Calculated properties

- reaction MoCpN(CO)* → MoCpN* + CO* on Mo(110): harmonic transition-state theory on RPBE//rev-vdW-DF2 log10 of the rate constant of the forward reaction in s⁻¹ at 200 °C 4.1, log10 of the rate constant of the forward reaction in s⁻¹ at 300 °C 5.8, log10 of the rate constant of the forward reaction in s⁻¹ at 400 °C 7.0, base-10 logarithm of the per-site reverse rate constant in s⁻¹ at 300 °C and unit coverages 13.1
- reaction Ni(tmeda)Cl2* + Al(N(CH3)2)2* → Ni(tmeda)Cl* + Al(N(CH3)2)2Cl* on Al/Ni-terminated NiAl(110), tmeda: tetramethylethylenediamine: harmonic transition-state theory on RPBE//rev-vdW-DF2 (remark: no saddle was found on the path) log10 k_fwd (s⁻¹ per site, unit coverages) at 200 °C 9.4, log10 k_fwd (s⁻¹ per site, unit coverages) at 300 °C 10.2, log10 k_fwd (s⁻¹ per site, unit coverages) at 400 °C 10.8, base-10 logarithm of the per-site reverse rate constant in s⁻¹ at 300 °C and unit coverages 0.2
- one Cr atom on a free-standing h-BN monolayer with a four-atom vacancy (one N atom plus its three nearest neighbors removed): HSE06+rVV10 on r2SCAN+rVV10 geometries (remark: the same calculation in r2SCAN+rVV10 missed its lab check) binding strength at the deepest site, measured from the isolated atom (positive if bound) 7.49 eV, energy at the most stable site relative to an adatom on the pristine sheet -7.30 eV
- fcc Ni, point defect Ta_{Ni}: DFT (PBEsol) (remark: the same calculation in RPBE missed its lab check) diagonal component of the isotropic elastic dipole tensor, P11 = P22 = P33 (positive for lattice expansion) 9.1 eV
- W (space group Im-3m), interstitial I (I_{i}) diffusion, at the energy maximum along the 3D migration pathway, I 8-fold coordinated by W, host W pushed off regular sites: r2SCAN meta-GGA (remark: rough, from a coarse k-mesh) Ω_rel 32.6 Å³
- amorphous In-Ga-Zn-O (In:Ga:Zn = 1:1:2), O atom (bonded to 1 In and 3 Zn; 2.96 Å from the defect) at interstitial H (charge -1; as H on metal; nearest metals Zn at 1.7 Å, Zn at 1.8 Å, Ga at 2.2 Å, Zn at 2.9 Å and Zn at 3.1 Å): LAK on r2SCAN geometries (remark: such values missed their lab check; a learned potential made the glass; usually not the lowest form at this charge; includes a lasting rearrangement of the glass) ¹⁷O NMR quadrupolar coupling parameter C_Q -1.49 MHz
- gaseous MoCl5(AsH3), name: (arsine)pentachloromolybdenum: r2SCAN-D4//ωB97X-D3(BJ) (remark: not checked against measurements) VIE 8.38 eV, adiabatic IE to a weakly bound cationic complex of fragments 8.28 eV, EA_v 3.25 eV, adiabatic EA 3.72 eV, vertical detachment energy of the anion 3.75 eV
- m-HfO2 (111) slab in vacuum (P21/c, 2 cation layers), pristine surfaces, 2D lattice optimized, areas of the initial as-cut cell: r2SCAN+rVV10 (remark: not checked against measurements; the film left that phase as it relaxed, and what it became depends on the search) cation sublattice layer spacing L1–L2 (L1 at the surface, both faces averaged) 3.050 Å
- a-TiO2 with a surface OH coverage of 4.1 per nm², reaction O-H* + MoCl5 → O-MoCl4* + HCl at a full inhibitor layer of acetylacetone (enol) (bound by Hacac + OH* → C5H7O2* + H2O; 2.0 per nm²), less one molecule per cell,, 1.46 nm² periodic slab model: HSE06-D3(BJ)//r2SCAN+rVV10 (remark: not checked against measurements; one patch of a glass that a learned potential made) ETS relative to the separated reactants -1.28 eV, reaction barrier from the adsorbed state 0.10 eV, transition-state destabilization by the inhibitor (positive if raised), inhibited minus uninhibited surface at their respective best sites -0.16 eV, ΔE_rxn (separated reactants → adsorbed products) -1.65 eV, ΔE, separated reactants → separated products -1.17 eV
- perovskite phase of SrTiO3, (110) film at -3% biaxial strain, space group Imma, pseudocubic axes a ≤ b: DFT-LDA (remark: the same calculation in PBEsol on the r2SCAN+rVV10 structure missed its lab check) optical dielectric constant ε_opt (E ∥ a) 6.41, electronic dielectric constant ε∞ along b 6.41, optical permittivity ε∞ along c 6.34
- zinc-blende GaAs (space group F-43m), point defect S_{As}: r2SCAN meta-GGA sulfur Bader net charge at a total defect charge of +1 -0.94 e
- N vacancy near the SiO2/Si3N4 interface, interface 2, depth 5.0 Å into a-Si3N4, 3 silicon neighbors: HSE06 hybrid DFT (remark: one site in one model; this method missed its lab check) ε(+1/-1) − E_VBM, a-Si3N4 1.48 eV, depth of the (+1/-1) defect level below the conduction band edge of amorphous Si3N4 2.96 eV, ε(+1/-1) − E_VBM, a-SiO2 3.82 eV, depth of the (+1/-1) defect level below the conduction band edge of amorphous SiO2 3.65 eV
- isolated neutral H–Fe atom pair, lowest-energy state found, zero impact parameter, as a function of c.m. collision energy: scalar-relativistic r2SCAN (remark: not checked against measurements) r_min(E = 1 eV) 1.049 Å, r_min(E = 3 eV) 0.966 Å, r_min(E = 10 eV) 0.806 Å, r_min(E = 30 eV) 0.619 Å, r_min(E = 100 eV) 0.4268 Å, r_min(E = 300 eV) 0.2822 Å
- bare Ru(0001) versus amorphous SiO2 with 4.1 F per nm², initial uptake of RuO4 with no inhibitor, precursor pressure at the surface 10 Pa: transition-state theory on r2SCAN+rVV10 (no better than guessing on published processes) (remark: this method missed its lab check on sticking probabilities; first steps on ideal surfaces, not a film's selectivity; one patch of a glass that a learned potential made; the limits are for a further step that takes 1 s or no time; the slab has a lower form; this approach missed its lab check on selectivity; uptake on Ru(0001) may be too high; uptake on fluorinated SiO2 may be too high) lower limit of log10 of the uptake rate on Ru(0001) over that on fluorinated SiO2 (150 °C) 11.2, lower limit of log10 of the uptake rate on Ru(0001) over that on fluorinated SiO2 (250 °C) 9.9, lower limit of log10 of the uptake rate on Ru(0001) over that on fluorinated SiO2 (350 °C) 8.9, upper limit of log10 of the uptake rate on Ru(0001) over that on fluorinated SiO2 (150 °C) 23.9, upper limit of log10 of the uptake rate on Ru(0001) over that on fluorinated SiO2 (250 °C) 22.5, upper limit of log10 of the uptake rate on Ru(0001) over that on fluorinated SiO2 (350 °C) 21.5
- solid Cu(C8H5F3NO)2 (C8H5F3NO has SMILES [O-]C(=Cc1ccccn1)C(F)(F)F), molecular crystal, space group P-1, 2 formula units per primitive cell: rev-vdW-DF2 (remark: this method missed its lab check on differences between like compounds; probably too high, as the crystal has no thermal expansion or disorder) entropy change from crystal to vapour at 298 K and a pressure of 1 bar 257 J/(mol K)
- ZnInGaO4 (space group R3m), point defect Na_{Ga}: r2SCAN with HSE06 band edges (remark: a further charge may be stable) highest stable charge state 0.00 e, lowest value of q among the stable charge states -2 e
- quartz (SiO2) (space group P3221), (Hf_{Si} + H_{i}) complex, charge 0, spin 1/2, about C1 symmetry, nucleus: H with 6 O at 2.30 to 2.53 Å and 1 Hf at 2.34 Å, part of the defect and with the most spin: HSE06 hybrid DFT (remark: this charge is never the stable one) A_iso(¹H) 1397 MHz, ¹H dipolar hyperfine coupling T (A∥ = a_iso + 2T) 5.03 MHz, Voronoi spin population of the atom 0.810 electrons, atomic s spin population ρs (PAW sphere) 0.373 electrons, site-projected net spin of p character (PAW sphere) 0.001 electrons
- In-Ga-O in the amorphous phase (In:Ga at. ratio 1:1), O atom (neighbours Ga at 1.82 Å (which has 4 O), Ga at 1.90 Å (3 O), In at 2.14 Å (4 O); 2.92 Å from the defect) at an O vacancy (charge +1; the missing O was bonded to 3 Ga; nearest metals Ga at 1.9 Å, Ga at 2.1 Å, Ga at 2.3 Å, Ga at 3.3 Å and In at 3.4 Å): HSE06 on r2SCAN geometries (remark: not checked against measurements; a learned potential made the glass; the structure isn't a minimum in HSE06; it may ionize in a larger cell; this form is never the stable one in HSE06) ¹⁷O Fermi contact term -72.2 MHz, ¹⁷O hyperfine principal value (smallest in magnitude) -64.1 MHz, ¹⁷O hyperfine principal value (intermediate in magnitude) -64.5 MHz, ¹⁷O HFC tensor principal value of greatest magnitude -88.0 MHz
- hydroxylated bixbyite In2O3(111), with 3.4 bridging OH per nm², band of the bend of OH bonded to three In (the lower in wavenumber of 2 such; one mode per cell) at the reacting site after the step O-H* + MoO2Cl2 → O-MoO2Cl* + HCl, 1.8 nm² cell: DFT (PBEsol) (remark: not checked against measurements; noisy force constants; the product may have lower forms) IIR per cell (E ⊥ surface) 2.3 km/mol
- In-Zn-O in the amorphous phase (In:Zn at. ratio 2:1), O atom (bonded to 4 In at 2.15 to 2.22 Å), defect-free, melt-quenched sample 2: LAK on r2SCAN geometries (remark: such values missed their lab check; a learned potential made the glass; the sign means little, as η is near 1) ¹⁷O NMR quadrupolar coupling parameter C_Q -1.90 MHz
- AlH2(Me-amd) adsorbed on Al-terminated RuAl(100), Me-amd: N,N'-dimethylacetamidinate: RPBE//rev-vdW-DF2 (remark: the same calculation in rev-vdW-DF2 missed its lab check) adsorption energy (negative values indicate binding) -1.32 eV, formation energy w.r.t. Al(s) + CH4(g) + NH3(g) + H2(g) 3.66 eV
- Hf0.5Zr0.5O2:Si (Pca2₁, Si on 3.12% of cation sites), fully relaxed, one Zr16Hf15SiO64 SQS, uniform switching through the tetragonal P4_2/nmc structure: r2SCAN meta-GGA (remark: not checked against measurements) transition-state energy for polarization switching, relative to the initial polar state 24.7 meV per formula unit, end-point energy difference of the switching path (final minus initial) at fixed dopant arrangement -0.7 meV per formula unit, half of the polarisation reversal 2P_s along the c-axis 47.9 μC cm⁻²
- amorphous In-Ga-Zn-O (In:Ga:Zn = 1:1:4), O atom (bonded to 1 In and 4 Zn; to 1 In and 3 Zn without the defect; 3.88 Å from the defect) at interstitial H (charge -1; as a hydroxyl; nearest metals Zn at 2.2 Å, Zn at 2.3 Å, In at 2.5 Å, Zn at 2.7 Å and Zn at 2.9 Å): LAK on r2SCAN geometries (remark: such values missed their lab check; a learned potential made the glass; metals trap two of the electrons, and in HSE06 such forms are almost never as stable as charge +1; includes a lasting rearrangement of the glass) ¹⁷O NMR quadrupolar coupling parameter C_Q 2.18 MHz
- HfSiO4 (space group I41/amd), point defect v_{Si}, charge -1, spin 1/2, about C1 symmetry, nucleus: O with 1 O at 1.31 Å and 2 Hf at 2.17 to 2.30 Å, 1.31 Å from the atom with the most spin: r2SCAN on HSE06 geometries (remark: in a test radical the isotropic part was over 25% off the all-electron value) isotropic part of the ¹⁷O hyperfine tensor -39.0 MHz, oxygen-17 anisotropic hyperfine constant b, defined by A∥ = a + 2b -47.6 MHz